{"compound": "Na3Sb", "space_group": "P6_3/mmc", "system": "in the Na3As lattice", "method": "PBEsol", "lowest optical phonon at the zone centre (negative if imaginary) [cm⁻¹]": 47.58}
{"compound": "t-Se", "method": "r²SCAN+rVV10", "lowest optical phonon at the zone centre (negative if imaginary) [cm⁻¹]": 108.8}
{"compound": "Sb2Te3", "space_group": "R-3m", "system": "(0001) plane strained biaxially by -1%", "method": "optB88-vdW", "lowest optical phonon at the zone centre (negative if imaginary) [cm⁻¹]": 48.94}
{"compound": "Al2PSb", "space_group": "R3m", "system": "ε_biax = +2% in the (0001) plane, all other strains zero", "method": "PBE", "lowest optical phonon at the zone centre (negative if imaginary) [cm⁻¹]": 77.10}
{"compound": "TaNbSb2", "space_group": "Imm2", "method": "revPBE", "lowest optical phonon at the zone centre (negative if imaginary) [cm⁻¹]": 97.09}
{"compound": "RhTi5Al6", "space_group": "P4/mmm", "method": "MACE-MPA-0 (machine-learned potential)", "lowest optical phonon at the zone centre (negative if imaginary) [cm⁻¹]": 66.08}
{"compound": "ZrPtS2Se2", "system": "atomically thin sheet", "method": "PET-OMat-S (machine-learned potential)", "lowest optical phonon at the zone centre (negative if imaginary) [cm⁻¹]": 57.81}
{"compound": "NbCu5", "space_group": "P6_322", "method": "PET-MAD-S 1.6 (machine-learned potential)", "lowest optical phonon at the zone centre (negative if imaginary) [cm⁻¹]": 37.60}
{"compound": "C15 YAl2", "method": "PET-OMat-S (machine-learned potential)", "lowest optical phonon at the zone centre (negative if imaginary) [cm⁻¹]": 151.9}
{"compound": "Rb2CaZnF6", "space_group": "P4/mmm", "method": "PET-MAD-S 1.6 (machine-learned potential)", "lowest optical phonon at the zone centre (negative if imaginary) [cm⁻¹]": 72.05}
{"compound": "AlCu", "space_group": "P4/mmm", "system": "(001) plane strained biaxially by +1.5%", "method": "PBEsol", "lowest optical phonon at the zone centre (negative if imaginary) [cm⁻¹]": 232.4}
{"compound": "SiGe", "space_group": "Pm", "system": "-3% strain along [001], no Poisson relaxation", "method": "Tersoff (force field)", "lowest optical phonon at the zone centre (negative if imaginary) [cm⁻¹]": 111.8}
{"compound": "GaYN2", "space_group": "Cm", "method": "PET-OMAD-S (machine-learned potential)", "lowest optical phonon at the zone centre (negative if imaginary) [cm⁻¹]": 79.42}
{"compound": "SrHfO3", "space_group": "R3m", "system": "pressurized to 10 GPa", "method": "SevenNet-l3i5 (machine-learned potential)", "lowest optical phonon at the zone centre (negative if imaginary) [cm⁻¹]": 52.53}
{"compound": "wurtzite BP", "space_group": "P63mc", "system": "+3% uniaxial strain along [11-20]", "method": "GFN1-xTB (tight binding)", "lowest optical phonon at the zone centre (negative if imaginary) [cm⁻¹]": 189.5}
{"compound": "PbZnSSe", "space_group": "P3m1", "system": "uniaxial strain ε = -1.5% along [0001]", "method": "LDA", "lowest optical phonon at the zone centre (negative if imaginary) [cm⁻¹]": 15.01}
{"compound": "GeSi7", "space_group": "Pmm2", "system": "at 2 GPa", "method": "GFN1-xTB (tight binding)", "lowest optical phonon at the zone centre (negative if imaginary) [cm⁻¹]": 88.82}
{"compound": "Si5Ge3", "space_group": "P-43m", "system": "pressurized to 1 GPa", "method": "PET-MAD-S 1.6 (machine-learned potential)", "lowest optical phonon at the zone centre (negative if imaginary) [cm⁻¹]": 110.0}
{"compound": "Fe2Pt3Ni3", "space_group": "P-4m2", "method": "EAM (force field)", "lowest optical phonon at the zone centre (negative if imaginary) [cm⁻¹]": 87.25}
{"compound": "Cd5S2SeTe2", "space_group": "R3m", "system": "uniaxial strain ε = -0.75% along [0001]", "method": "r2SCAN", "lowest optical phonon at the zone centre (negative if imaginary) [cm⁻¹]": 20.85}
{"compound": "LiAsBr4", "space_group": "R-3m", "method": "vdW-DF-C09", "lowest optical phonon at the zone centre (negative if imaginary) [cm⁻¹]": -54.12}
{"compound": "1T-HfSe2", "space_group": "P-3m1", "system": "+1.6% biaxial strain in the (0001) plane", "method": "PBE+D3(BJ)", "lowest optical phonon at the zone centre (negative if imaginary) [cm⁻¹]": 94.72}
{"compound": "Mo2S3Se", "space_group": "P3m1", "system": "+3.6% shear, axes [11-20] and [0001]", "method": "PBE+D3(BJ)", "lowest optical phonon at the zone centre (negative if imaginary) [cm⁻¹]": 30.69}
{"compound": "Ga5AlP6", "space_group": "P3m1", "system": "(0001) plane strained biaxially by -1%", "method": "PBE", "lowest optical phonon at the zone centre (negative if imaginary) [cm⁻¹]": 48.89, "mean electronic relative permittivity": 9.899}
{"compound": "hcp Mg", "system": "(10-10) plane strained biaxially by +3%", "method": "MEAM (force field)", "lowest optical phonon at the zone centre (negative if imaginary) [cm⁻¹]": 123.0}
{"compound": "GeSi3", "space_group": "R-3m", "method": "GFN1-xTB (tight binding)", "lowest optical phonon at the zone centre (negative if imaginary) [cm⁻¹]": 85.96}
{"compound": "Ga3PAsSb", "space_group": "Imm2", "method": "PET-MAD-S 1.6+D3(BJ) (machine-learned potential)", "lowest optical phonon at the zone centre (negative if imaginary) [cm⁻¹]": 66.75}
{"compound": "Zn4InAlO7", "space_group": "P6_3/mmc", "method": "PBE", "lowest optical phonon at the zone centre (negative if imaginary) [cm⁻¹]": 26.84}
{"compound": "Ca3PBi", "space_group": "Pm-3m", "method": "PET-OMat-S (machine-learned potential)", "lowest optical phonon at the zone centre (negative if imaginary) [cm⁻¹]": 30.97}
{"compound": "AgAl3", "space_group": "P4/mmm", "system": "on the lattice of CuAl3", "method": "PBEsol", "lowest optical phonon at the zone centre (negative if imaginary) [cm⁻¹]": 106.0}
{"compound": "Ag2Ga2TeSe3", "space_group": "Fmm2", "method": "PBEsol", "lowest optical phonon at the zone centre (negative if imaginary) [cm⁻¹]": 32.82}
{"compound": "HfSnO4", "space_group": "R-3m", "method": "PBEsol", "lowest optical phonon at the zone centre (negative if imaginary) [cm⁻¹]": 111.7, "mean electronic relative permittivity": 5.432, "long-wavelength refractive index (mean over directions)": 2.331, "birefringence (extraordinary less ordinary index)": -0.053}